DFT results

Within WC, Ru₃Rh₂Ag (P3m1, trigonal) is found to have a density of states within about 0.2 eV of the Fermi energy of 1.094 states/eV per atom.
CuSbAs₂ (I4̄2d, tetragonal) was studied in DFT (PBEsol), where its density of states within about 0.2 eV of the Fermi energy equals 0.164 states/eV per atom, its shear modulus (VRH average) equals 26.65 GPa, its modulus of elasticity (Hill average) equals 70.77 GPa, its stiffness matrix element C11 equals 91.66 GPa, its stiffness matrix element C12 equals 58.04 GPa and its stiffness matrix element C13 equals 55.38 GPa.